Calculations on a sulfur–gallium defect pair (SAs–GaAs) in zinc-blende GaAs (charge +1, spin 1, about Cs symmetry, nucleus: As with 4 Ga at 2.45 to 2.49 Å, 3.94 Å from the atom with the most spin, mean of 2 alike) with PBEsol on HSE06 geometries (remark: the ground state is unsure) yield a ⁷⁵As nuclear quadrupole coupling constant of -24.0 MHz and a Voronoi spin population of the atom of 0.065 electrons. Calculations on a defect pair of vanadium incorporated on the silicon sublattice and arsenic incorporated on the silicon sublattice in 4H-SiC (4H polytype, charge 0, spin 1, on the hexagonal site of Si and the quasi-cubic site of Si, about Cs symmetry, nucleus: As with 4 C at 1.89 to 1.94 Å, part of the defect, 3.17 Å from the atom with the most spin) with r2SCAN on HSE06 geometries yield a ⁷⁵As nuclear quadrupole coupling constant of -27.8 MHz and a Voronoi spin population of the atom of 0.017 electrons.